Computed values

| crystal | symmetry | functional | remark | result | expt. |
|---|---|---|---|---|---|
| NiDyP | P6₃/mmc, #194 | r²SCAN | - | highest phonon frequency 383 cm-1; mean phonon frequency 193 cm-1; Debye temperature of the mean phonon frequency 371 K; widest phonon gap 95 cm-1; zero point energy 36.0 meV/atom; isochoric specific heat at 298 K 0.272 J/(g K) | - |
| NaTiO₅As | P2₁/c, #14 | r²SCAN | - | highest phonon frequency 956 cm-1; mean phonon frequency 388 cm-1; Debye temperature of the mean phonon frequency 744 K; widest phonon gap 65 cm-1; zero point energy 72.1 meV/atom; isochoric specific heat at 298 K 0.653 J/(g K) | - |
| CdPbSrO₂Br₂ | Cm, #8 | r²SCAN | - | highest phonon frequency 558 cm-1; highest longitudinal phonon frequency at gamma 558 cm-1; mean phonon frequency 176 cm-1; Debye temperature of the mean phonon frequency 337 K; widest phonon gap 84 cm-1; zero point energy 32.7 meV/atom | - |
| Cu2FeSiS4 | Pmn21 | r²SCAN | - | highest phonon frequency 525 cm-1; highest longitudinal phonon frequency at gamma 524 cm-1; mean phonon frequency 239 cm-1; Debye temperature of the mean phonon frequency 459 K; widest phonon gap 106 cm-1; zero point energy 44.5 meV/atom | - |
| BaCu2Ga | R-3m | r²SCAN | - | highest phonon frequency 240 cm-1; mean phonon frequency 121 cm-1; Debye temperature of the mean phonon frequency 232 K; widest phonon gap 6 cm-1; zero point energy 22.5 meV/atom; isochoric specific heat at 298 K 0.288 J/(g K) | - |
| ZnSeO4·H2O | C2/c | r²SCAN | - | highest phonon frequency 3360 cm-1; highest longitudinal phonon frequency at gamma 3359 cm-1; mean phonon frequency 682 cm-1; Debye temperature of the mean phonon frequency 1308 K; widest phonon gap 1646 cm-1; zero point energy 126.8 meV/atom | - |
| Bi2NiPtO6 | R3 | r²SCAN+U | - | highest phonon frequency 640 cm-1; highest longitudinal phonon frequency at gamma 632 cm-1; mean phonon frequency 304 cm-1; Debye temperature of the mean phonon frequency 582 K; widest phonon gap 35 cm-1; zero point energy 56.5 meV/atom | - |
| Mn₂K₂RbF₇ | I4/mmm, #139 | r²SCAN+U | - | highest phonon frequency 492 cm-1; highest longitudinal phonon frequency at gamma 473 cm-1; mean phonon frequency 191 cm-1; Debye temperature of the mean phonon frequency 367 K; widest phonon gap 0 cm-1; zero point energy 35.6 meV/atom | - |
| CuAsSe | Pbcn, #60 | r²SCAN | may be too low, without LO-TO splitting | highest phonon frequency 280 cm-1 | - |
| ZnBa₂SbO₆ | R3̄m, #166 | r²SCAN | may be too low, without LO-TO splitting | highest phonon frequency 734 cm-1 | - |
| Ba2BiCmO6 | P21/c | r²SCAN | - | highest phonon frequency 623 cm-1; mean phonon frequency 243 cm-1; Debye temperature of the mean phonon frequency 465 K; widest phonon gap 82 cm-1; zero point energy 45.1 meV/atom; isochoric specific heat at 298 K 0.261 J/(g K) | - |
| SnMg₂GeP₄ | I4̄, #82 | r²SCAN | - | highest phonon frequency 404 cm-1; highest longitudinal phonon frequency at gamma 404 cm-1; mean phonon frequency 243 cm-1; Debye temperature of the mean phonon frequency 466 K; widest phonon gap 0 cm-1; zero point energy 45.2 meV/atom | - |
| anticotunnite Rb₂S | - | r²SCAN+rVV10 | - | highest phonon frequency 229 cm-1; highest longitudinal phonon frequency at gamma 229 cm-1; mean phonon frequency 99 cm-1; Debye temperature of the mean phonon frequency 190 K; widest phonon gap 22 cm-1; zero point energy 18.4 meV/atom | - |
| wurtzite-stannite ZnAg₂GeS₄ | - | r²SCAN | - | highest phonon frequency 409 cm-1; highest longitudinal phonon frequency at gamma 408 cm-1; mean phonon frequency 190 cm-1; Debye temperature of the mean phonon frequency 365 K; widest phonon gap 33 cm-1; zero point energy 35.3 meV/atom | - |
| quadruple perovskite Fe₄Cu₃DyO₁₂ | - | r²SCAN+U | - | highest phonon frequency 643 cm-1; highest longitudinal phonon frequency at gamma 611 cm-1; mean phonon frequency 362 cm-1; Debye temperature of the mean phonon frequency 694 K; widest phonon gap 19 cm-1; zero point energy 67.3 meV/atom | - |
| LiMnO₄·3H₂O | P6₃mc, #186 | r²SCAN+rVV10 | - | highest phonon frequency 3679 cm-1; highest longitudinal phonon frequency at gamma 3679 cm-1; mean phonon frequency 913 cm-1; Debye temperature of the mean phonon frequency 1752 K; widest phonon gap 1893 cm-1; zero point energy 169.8 meV/atom | - |
| H₂SeO₄ | P2₁2₁2₁, #19 | r²SCAN+rVV10 | - | highest phonon frequency 3097 cm-1; highest longitudinal phonon frequency at gamma 3097 cm-1; mean phonon frequency 748 cm-1; Debye temperature of the mean phonon frequency 1435 K; widest phonon gap 1544 cm-1; zero point energy 139.1 meV/atom | - |
| C₁₀H₁₄MnN₈O₂ | P1̄, #2 | r²SCAN+rVV10 | - | highest phonon frequency 3158 cm-1; mean phonon frequency 1071 cm-1; Debye temperature of the mean phonon frequency 2055 K; widest phonon gap 702 cm-1; zero point energy 199.2 meV/atom; isochoric specific heat at 298 K 1.16 J/(g K) | - |
| ordered Cd₀.₂Zn₀.₈Te | P3m1, #156 | r²SCAN+rVV10 | - | highest phonon frequency 205 cm-1; highest longitudinal phonon frequency at gamma 205 cm-1; mean phonon frequency 122 cm-1; Debye temperature of the mean phonon frequency 234 K; widest phonon gap 8 cm-1; zero point energy 22.6 meV/atom | Cd0.2Zn0.8Te (alloy, F-43m): zone-centre LO phonon = 201 cm⁻¹ (single crystal, 293 K, main mode of mixed crystal, IR reflectivity) |
| KNaNdNbO5 | P4/nmm | r²SCAN | - | highest phonon frequency 850 cm-1; highest longitudinal phonon frequency at gamma 850 cm-1; mean phonon frequency 309 cm-1; Debye temperature of the mean phonon frequency 593 K; widest phonon gap 52 cm-1; zero point energy 57.5 meV/atom | - |
| Pb₂K₆O₅ | P1̄, #2 | r²SCAN | - | highest phonon frequency 515 cm-1; highest longitudinal phonon frequency at gamma 515 cm-1; mean phonon frequency 193 cm-1; Debye temperature of the mean phonon frequency 371 K; widest phonon gap 15 cm-1; zero point energy 36.0 meV/atom | - |
| K₂Co(HPO₃)₂·2H₂O | C2/m, #12 | r²SCAN+U | - | highest phonon frequency 3548 cm-1; highest longitudinal phonon frequency at gamma 3541 cm-1; mean phonon frequency 779 cm-1; Debye temperature of the mean phonon frequency 1495 K; widest phonon gap 1076 cm-1; zero point energy 144.9 meV/atom | - |
| SO₂ | Aea2, #41 | r²SCAN+rVV10 | - | highest phonon frequency 1355 cm-1; highest longitudinal phonon frequency at gamma 1355 cm-1; mean phonon frequency 402 cm-1; Debye temperature of the mean phonon frequency 770 K; widest phonon gap 599 cm-1; zero point energy 74.7 meV/atom | - |
| willemite-type Zn₂GeO₄ | - | r²SCAN | - | highest phonon frequency 814 cm-1; highest longitudinal phonon frequency at gamma 814 cm-1; mean phonon frequency 365 cm-1; Debye temperature of the mean phonon frequency 701 K; widest phonon gap 132 cm-1; zero point energy 68.0 meV/atom | - |
| scheelite-type ReAgO₄ | - | r²SCAN | - | highest phonon frequency 958 cm-1; mean phonon frequency 346 cm-1; Debye temperature of the mean phonon frequency 664 K; widest phonon gap 465 cm-1; zero point energy 64.4 meV/atom; isochoric specific heat at 298 K 0.320 J/(g K) | - |
| IrCaTeO₆ | P3̄1c, #163 | r²SCAN | - | highest phonon frequency 695 cm-1; mean phonon frequency 379 cm-1; Debye temperature of the mean phonon frequency 727 K; widest phonon gap 100 cm-1; zero point energy 70.5 meV/atom; isochoric specific heat at 298 K 0.365 J/(g K) | - |
| AgPF₆ | R3̄, #148 | r²SCAN | - | highest phonon frequency 912 cm-1; highest longitudinal phonon frequency at gamma 911 cm-1 | - |
| NbFeMg₂O₆ | R3, #146 | r²SCAN+U | - | highest phonon frequency 795 cm-1; highest longitudinal phonon frequency at gamma 789 cm-1; mean phonon frequency 381 cm-1; Debye temperature of the mean phonon frequency 731 K; widest phonon gap 61 cm-1; zero point energy 70.8 meV/atom | - |
| AgCO₂ | P2₁/c, #14 | r²SCAN | - | highest phonon frequency 1664 cm-1; highest longitudinal phonon frequency at gamma 1664 cm-1; mean phonon frequency 507 cm-1; Debye temperature of the mean phonon frequency 972 K; widest phonon gap 422 cm-1; zero point energy 94.3 meV/atom | - |
| Cu₃Er₃Sb₄ | I4̄3d, #220 | r²SCAN | - | highest phonon frequency 214 cm-1; mean phonon frequency 125 cm-1; Debye temperature of the mean phonon frequency 240 K; widest phonon gap 8 cm-1; zero point energy 23.3 meV/atom; isochoric specific heat at 298 K 0.204 J/(g K) | - |
| Cr₂Ca₂O₇ | P1̄, #2 | r²SCAN+U | may be too low, without LO-TO splitting | highest phonon frequency 964 cm-1 | - |
| ErNaO₂ | C2/c, #15 | r²SCAN | - | highest phonon frequency 598 cm-1; highest longitudinal phonon frequency at gamma 595 cm-1; mean phonon frequency 284 cm-1; Debye temperature of the mean phonon frequency 545 K; widest phonon gap 14 cm-1; zero point energy 52.8 meV/atom | - |